formula  method  energy change on reaction with one fluorine atom [eV]
gas-phase H2FSi–OCH3  ωB97M-V (PySCF, basis: jul-cc-pV(5+d)Z)  -1.729
gas-phase F2(HO)Si–OH  MP2 (PySCF, basis: jun-cc-pV(Q+d)Z)  -1.148